Calculated properties

TaTiCN in P4/mmm, Hf substituting for Ti, 1 in 8
functional: PBEsol
remark: doubtful: it includes the strain energy of another functional's geometry
substitution energy: 0.19 eV

Co3Au (111) surface in #221, t_film = 6.3 Å
functional: PBE
remark: doubtful
spin polarisation near the Fermi level: -77.91 %

Ba2SrHfTi2O9 in #65
functional: rSCAN
remark: doubtful
hole mass (harmonic mean over directions): 1.251 m_e

W2Se3Te in Pmn21, I substituting for Se (site 1 of 3), 16.7% I
functional: PBE
theoretical widest gap near the Fermi level: 0.238 eV
theoretical gap between filled and empty levels: 0.000 eV

TiZr2N3 (10-10) surface in #164, t_film = 5.5 Å
functional: PBE
surface energy: 2.47 J/m²

HfTaNbC3 in #156, vanadium replacing tantalum, on 1 of 4 sublattice sites
functional: r2SCAN
density of states within about 0.4 eV of the Fermi level: 0.297 states/eV per atom

ZrCuSiAs in P4/nmm, (100) surface, 5.5 Å film
functional: r2SCAN
mean distance to the nearest neighbour: 2.520 Å
distance between the film's outermost nuclei: 4.064 Å
shortest distance between two atoms: 2.386 Å

Ge3Si3C2 in P3m1, neutral Si-on-Ge antisite (next to 1 Ge and 3 Si), 32-atom cell, from the pure elements
functional: PBE
formation energy: -0.27 eV